DFT results

r²SCAN gives Gd3Ni8Al (P63/mmc) a mean Bader charge (Gd) of 1.35 e, a mean Bader charge (Ni) of -0.64 e and a mean Bader charge (Al) of 1.11 e.
r²SCAN gives Zr6Rh5Ir (Immm) a formation energy of -0.82 eV per atom.
r²SCAN gives Nb6MoZn (I4/mmm) a plasma frequency of 4.81 eV, a rms Fermi velocity of 3.65 ×10⁵ m/s, a resistivity times mean free path of 8.71 ×10⁻¹⁶ Ω m², a lowest plasma frequency of 4.20 eV, a highest plasma frequency of 5.08 eV and a resistivity times mean free path along best axis of 7.97 ×10⁻¹⁶ Ω m².
r²SCAN predicts that La2PtGa3 (Fmmm) has an interband ε2 (3 eV) of 8.2 and an interband ε2 (5 eV) of 8.9.
r2SCAN+rVV10 gives KYSnSe4 (P21) a field gradient Vzz (K) of 0.60 ×10²¹ V/m², a field gradient's asymmetry (K) of 0.64, a quadrupole coupling size (K) of 0.876 MHz, a highest NQR line (K) of 0.467 MHz, a field gradient Vzz (Y) of -3.57 ×10²¹ V/m² and a field gradient's asymmetry (Y) of 0.65.
r²SCAN gives Li2MgRuO4 (P2/m) a formation energy of -2.02 eV per atom.
r²SCAN gives La2Rh3Sn (R-3m) a reflectance (450 nm) of 50 %, a reflectance (550 nm) of 50 %, a reflectance (633 nm) of 55 % and a reflectance (650 nm) of 56 %.
r²SCAN predicts that Na3TiIr3S8 (R-3m) has a mean Bader basin volume (Na) of 9.4 Å³, a mean Bader basin volume (Ti) of 9.1 Å³, a mean Bader basin volume (Ir) of 15.8 Å³ and a mean Bader basin volume (S) of 25.0 Å³.
r²SCAN predicts that MgNb2C (P63/mmc) has a states at the Fermi level of 0.33 per eV per atom.
r²SCAN predicts that K2YbMoO4(PO4) (Ibca) has an electrons per atom (filled shells, K 3p) of 6.0, a band centre from the valence band top (filled shells, K 3p) of -11.32 eV, an electrons per atom (filled shells, Yb 5d) of 1.1, a band centre from the valence band top (filled shells, Yb 5d) of -3.42 eV, an electrons per atom (filled shells, Yb 4f) of 13 and a band centre from the valence band top (filled shells, Yb 4f) of -1.25 eV.
r²SCAN gives La2MnO2Se2 (Cmc21) an electron mass (along b) of 0.32 m_e and an electron mass (along a) of 1.1 m_e.
r2SCAN+rVV10 gives Ag3TeS4 (I-42m) a states at the Fermi level of 0.42 per eV per atom.
r2SCAN+U predicts that Mn3TiO8 (P63mc) has a bulk over shear modulus of 1.81, a longitudinal sound speed of 7.57 km/s, a transverse sound speed of 4.27 km/s, a mean sound speed of 4.75 km/s, a Debye temperature of 648 K and a minimum lattice thermal conductivity of 1.9 W/(m K).
r2SCAN+U predicts that CuFeCm2O6 (P21/c) has a sizes of spin moments (with spin-orbit coupling, Cu) of 0.86 μB, a sizes of spin moments (with spin-orbit coupling, Fe) of 3.78 μB, a sizes of spin moments (with spin-orbit coupling, Cm) of 6.19 μB and a net spin moment (with spin-orbit coupling) of 3.00 μB per formula unit.
r²SCAN gives Ta4WMn5 (P4/mmm) a states at Fermi level with spin-orbit coupling of 0.27 per eV per atom and a cohesive energy with spin-orbit coupling of 5.44 eV/atom.
r2SCAN + spin-orbit coupling predicts that ZrFe4Rh (F-43m) has an orbital moments (spins along a, Zr) of -0.017 μB, an orbital moments (spins along a, Fe) of 0.048 μB and an orbital moments (spins along a, Rh) of 0.093 μB.
r²SCAN gives Ru2O2F3 (C2/c) a field gradient Vzz (Ru) of -14.0 ×10²¹ V/m², a field gradient's asymmetry (Ru) of 0.25, a quadrupole coupling size (Ru) of 156 MHz, a highest NQR line (Ru) of 46.1 MHz, a field gradient Vzz (O) of -11.8 ×10²¹ V/m² and a field gradient's asymmetry (O) of 0.13.
r²SCAN gives Ag3SeF8 (C222) a density of 4.37 g/cm³.
r2SCAN+rVV10 gives Na2SrPuBr8 (P2/m) a nearest neighbours (Pu–Br) of 2.75 Å, a nearest neighbours (Na–Br) of 2.82 Å and a nearest neighbours (Sr–Br) of 2.92 Å.
r²SCAN gives CaPt12B6 (R-3m) a quadrupole coupling size (B) of 1.74 MHz and a highest NQR line (B) of 0.868 MHz.
r2SCAN+rVV10 gives TlNpS2Cl (P21/m) a distance to the next valence band of its spin of 0.00 eV.
r²SCAN gives La2TaO4Cl3 (Pmmn) a calculated least direct gap with spin-orbit coupling of 4.28 eV.
r2SCAN+rVV10 predicts that Ni2PdTe6 (P-31m) has a mean interband ε2 from 800 to 2500 nm of 49.
r2SCAN shifted to the HSE06 gap gives Li4ScPu3Se8 (R-3m) a refractive index at long wavelengths of 2.59, an electronic permittivity of 6.69, a refractive index at 589 nm of 2.93, a birefringence at long wavelengths of 0.275, a birefringence at 589 nm of 0.375 and an onset of direct absorption at 1 per μm of 1.86 eV.